Calculated properties

[DFT (LDA)] ScPt2In, film, in (110) orientation,, around 7 Å in thickness: WF = 4.39 eV
[DFT-r2SCAN] Sc3NiGa3Ge2 (P-62m), (10-10) surface, 22.9 Å film: WF = 3.54 eV
[DFT-HSE06] TaRh2Zn (I4/mmm), (100) surface plane, t_film = 6.1 Å: WF = 4.50 eV
[N12] Ti4GeSi (P4/mcc), (101) surface plane, t_film = 9.6 Å: WF = 3.37 eV
[DFT-HSE06] Ta2Fe3Co, film, in (10-10) orientation,, thickness ≈ 12 Å, indices referred to the ordered cell (remark: doubtful): WF = 4.31 eV
[r²SCAN+rVV10] CrFe2Pd8 (C2/m), (100) surface, 13.2 Å film (remark: not the ground state): WF = 4.46 eV
[r²SCAN+D3(BJ)] Sc6Cu5Zn (Cmmm), (010) surface plane, t_film = 20.5 Å: WF = 3.62 eV
[BEEF-vdW] Ti2TaZn (P4/mmm), (110) surface plane, t_film = 6.8 Å (remark: doubtful: the cells may differ in a second way, such as a distortion that only some of them made, so their differences needn't come from the stated change): WF = 4.53 eV
[DFT-PBEsol] Ti6IrCo (I4/mmm), (100) surface plane, t_film = 10.6 Å: WF = 4.10 eV
[SOGGA] Sc2Ni2Si (Immm), (100) surface plane, t_film = 7.8 Å: WF = 3.93 eV
[DFT-PBEsol] ZrMo2Se4Te2, free-standing 2D crystal (remark: doubtful): WF = 4.85 eV
[DFT-PBEsol] Y3CBi (P4/mbm), (100) surface, 6.9 Å film: WF = 2.83 eV
[DFT-PBEsol] CaTl3 (Pm-3m), (111) surface plane, t_film = 5.5 Å (remark: doubtful): WF = 3.69 eV
[DFT-PBEsol] Sc2Co2Zn (Immm), (100) surface plane, t_film = 7.9 Å: WF = 3.97 eV
[DFT (LDA)] D019 WIr3 (P63/mmc), (10-10) surface, 4.8 Å film: WF = 5.09 eV
[DFT-PBEsol] Mg6Pd2Cu (P-3m1), (11-20) surface plane, t_film = 6.9 Å: WF = 3.90 eV
[DFT-HSE06] TaRu2Ge (I4/mmm), (100) surface plane, t_film = 4.1 Å: WF = 4.30 eV
[GAM] silver tetrachloroaurate, Mg dopant on an Ag site in a sheet, 1 of 6 replaced: WF = 6.02 eV
[DFT-r2SCAN] Y4Sc3 (I4/mmm), (101) surface plane, t_film = 10.2 Å: WF = 3.18 eV
[DFT-r2SCAN] Ta8W (I4/mmm), (100) surface plane, t_film = 14.7 Å: WF = 3.81 eV
[HISS] YNi4GaAl2 (R-3m), (11-20) surface, 6.0 Å film: WF = 4.49 eV
[DFT (LDA)] orthorhombic copper germanate, free-standing 2D crystal, 2 monolayers (remark: not the ground state; doubtful): WF = 6.73 eV
[DFT-HSE06] Sc4FeGa (C2/c), (110) surface, 12.5 Å film: WF = 3.39 eV
[DFT-HSE06] Pd8AuSn2 (Immm), (010) surface plane, t_film = 10.8 Å: WF = 4.79 eV